Simulation summary

orthorhombic La₃Y₃Al₂C₂ (space group No. 69) | LAK | DOS near E_F (about ±0.4 eV): 0.431 states/eV per atom
LaCuOS (space group P4/nmm) | GGA-PBEsol (remark: without LO-TO splitting) | highest Γ-point phonon frequency: 464 cm-1
hexagonal ordered LiSrP₀.₅As₀.₅ (space group No. 187) | GGA-PBEsol | hole eff. mass (directional harmonic avg.): 0.261 m_e | Voigt–Reuss–Hill shear modulus: 37.33 GPa | polycrystalline Young's modulus (Hill): 87.85 GPa | elastic stiffness constant C11: 104.4 GPa | elastic stiffness constant C12: 19.85 GPa
tetragonal Hf₄RhIn (space group No. 123) | vdW-DF3-opt2 | E_form: -0.40 eV per atom
beta-BaZrF₆, (001) in-plane biaxial strain of +3%, no out-of-plane cell relaxation | evGW@r2SCAN | calculated band-gap energy: 11.68 eV
monoclinic Na₄Ni₃Pd₃ (space group No. 8) | LDA (remark: doubtful: it includes the strain energy of another functional's geometry) | E_form: 0.26 eV per atom
orthorhombic PbSi₃CGe₃ (space group No. 38) | HISS (remark: without LO-TO splitting) | highest Γ-point phonon frequency: 648 cm-1
monoclinic ordered In₀.₂₅Ga₀.₇₅As₀.₂₅Sb₀.₇₅ (space group No. 8) | HSE | DOS near E_F (about ±0.2 eV): 0.352 states/eV per atom
GaSiS (space group R-3m) | PBEsol on HSE06 bands+SOC | electron mobility averaged over all directions at room temperature: 750.6 cm² V⁻¹ s⁻¹ | μ_e in the basal plane at room temperature: 725.0 cm² V⁻¹ s⁻¹ | μ_e,∥c (300 K): 802.0 cm² V⁻¹ s⁻¹ | μ_p at room temperature (isotropic average): 94.81 cm² V⁻¹ s⁻¹ | mobility of holes parallel to the basal plane at room temperature: 58.71 cm² V⁻¹ s⁻¹ | hole mobility μ_h along [001] at room temperature: 167.0 cm² V⁻¹ s⁻¹
tetragonal ordered CdS₀.₇₅Se₀.₂₅ (space group No. 115) | r²SCAN | calculated direct gap E_g,dir: 1.354 eV
tetragonal GeSi₂ (space group No. 119), (001) plane strained biaxially by -2% | r²SCAN | softest optical mode frequency at q = 0 (negative if unstable): 105.9 cm-1 | average lattice thermal conductivity at room temperature: 82.94 W m⁻¹ K⁻¹ | in-plane (⊥ c) lattice thermal conductivity at room temperature: 87.83 W m⁻¹ K⁻¹ | isotropic average of the lattice thermal conductivity tensor at room temperature in the absence of isotopic disorder: 94.97 W m⁻¹ K⁻¹
orthorhombic Rb₂AuI (space group No. 63) | PET-MAD-S 1.6 (machine-learned potential) | K_0: 11 GPa
ScZrZn (space group P4/nmm), on the lattice of ScZrAl | r²SCAN | bulk resistivity at room temperature: 64.8 μΩ·cm
orthorhombic ordered Cs₀.₇₅Rb₀.₂₅Br (space group No. 65), uniaxially strained by +1% along [001] | GGA-PBEsol | softest optical mode frequency at q = 0 (negative if unstable): 25.05 cm-1 | direction-averaged optical dielectric constant: 2.636 | orientationally averaged refractive index in the long-wavelength limit: 1.624
rhombohedral In₂Ga₃AsBi₄ (space group No. 160), lattice fixed to that of In₂Ga₃AsSb₄ | r²SCAN | mean nearest-neighbor separation: 2.634 angstrom | average distance from the Bi site to its 4 nearest neighbors: 2.721 angstrom
tetragonal Ti₂HfNbRu₄ (space group No. 123) | GGA-PBEsol | volume per atom: 15.1 Å3/atom